Calculated properties

* single Mo adatom on W(110) with Ni in a quarter of its top layer: transition-state theory on PBEsol with r2SCAN+rVV10's prefactor (remark: not checked against measurements; the added element's arrangement is assumed) rate per path of hopping in the easiest direction (25 °C) 1.1e-09 s⁻¹, rate per path of hopping in the easiest direction (100 °C) 2.4e-05 s⁻¹, rate per path of hopping in the easiest direction (250 °C) 1.9 s⁻¹, rate per path of hopping in the easiest direction (400 °C) 1000 s⁻¹
* single Mn adatom on monolayer WSe₂: transition-state theory on rev-vdW-DF2 with r2SCAN+rVV10's prefactor (remark: the same calculation in r2SCAN+rVV10 missed its lab check on barriers; only a scale, as the barrier is under 3 kT) rate per path of hopping in the easiest direction (100 °C) 2.1e+11 s⁻¹, rate per path of hopping in the easiest direction (250 °C) 4.7e+11 s⁻¹, rate per path of hopping in the easiest direction (400 °C) 7.3e+11 s⁻¹
* a single S adatom on Cu(111): transition-state theory on r2SCAN+rVV10 (remark: this method missed its lab check on barriers) rate per path of hopping in the easiest direction (25 °C) 9.2e+09 s⁻¹, rate per path of hopping in the easiest direction (100 °C) 3.2e+10 s⁻¹, rate per path of hopping in the easiest direction (250 °C) 1.3e+11 s⁻¹
* a single Ta adatom on Ir(111): transition-state theory on RPBE with r2SCAN+rVV10's prefactor (remark: the same calculation in r2SCAN+rVV10 missed its lab check on barriers) rate per path of hopping in the easiest direction (25 °C) 1000 s⁻¹, rate per path of hopping in the easiest direction (100 °C) 79000 s⁻¹, rate per path of hopping in the easiest direction (250 °C) 1.1e+07 s⁻¹, rate per path of hopping in the easiest direction (400 °C) 1.7e+08 s⁻¹
* single Ru adatom on clean MgO(100): transition-state theory on rev-vdW-DF2 with r2SCAN+rVV10's prefactor (remark: the same calculation in r2SCAN+rVV10 missed its lab check on barriers; assumes that the spin changes freely along the path) rate per path of hopping in the easiest direction (25 °C) 660 s⁻¹, rate per path of hopping in the easiest direction (100 °C) 54000 s⁻¹, rate per path of hopping in the easiest direction (250 °C) 8.1e+06 s⁻¹, rate per path of hopping in the easiest direction (400 °C) 1.3e+08 s⁻¹
* isolated Ti adatom on Co(0001): transition-state theory on r2SCAN+rVV10 with RPBE's prefactor (remark: this method missed its lab check on barriers) rate per path of hopping in the easiest direction (25 °C) 3.3e+10 s⁻¹, rate per path of hopping in the easiest direction (100 °C) 8.1e+10 s⁻¹
* a single Co adatom on Ru(0001): transition-state theory on RPBE with r2SCAN+rVV10's prefactor (remark: the same calculation in r2SCAN+rVV10 missed its lab check on barriers) rate per path of hopping in the easiest direction (25 °C) 1.7e+08 s⁻¹, rate per path of hopping in the easiest direction (100 °C) 1.2e+09 s⁻¹, rate per path of hopping in the easiest direction (250 °C) 1.1e+10 s⁻¹, rate per path of hopping in the easiest direction (400 °C) 3.7e+10 s⁻¹
* W monomer on a monolayer of Ag strained pseudomorphically to Mo(110): transition-state theory on r2SCAN+rVV10 (remark: not checked against measurements; the clean slab's structure differs between functionals; the added element's arrangement is assumed) rate per path of hopping in the easiest direction (25 °C) 2.2e+07 s⁻¹, rate per path of hopping in the easiest direction (100 °C) 2.1e+08 s⁻¹, rate per path of hopping in the easiest direction (250 °C) 2.8e+09 s⁻¹, rate per path of hopping in the easiest direction (400 °C) 1.2e+10 s⁻¹